{"compound": "monoclinic ordered Ga₀.₄In₀.₆As", "space_group": "Cm", "system": "Zn substituting for In (site 3 of 3), sublattice concentration 1/9", "method": "PBEsol", "remark": "doubtful", "energy of substitution [eV]": 0.4}
{"compound": "monoclinic ordered PbS₀.₂Se₀.₈", "space_group": "C2/m", "system": "Al substituting for Pb (site 1 of 3), sublattice concentration 1/15", "method": "r2SCAN", "energy of substitution [eV]": 0.7}
{"compound": "trigonal Ti₂NbCN₂", "space_group": "P3m1", "system": "B substituting for C, sublattice concentration 1/4", "method": "PET-OMAD-S (machine-learned potential)", "energy of substitution [eV]": 0.7}
{"compound": "tetragonal WGeSi", "space_group": "I4mm", "system": "Bi substituting for Ge, sublattice concentration 1/9", "method": "PBEsol", "energy of substitution [eV]": 3.1}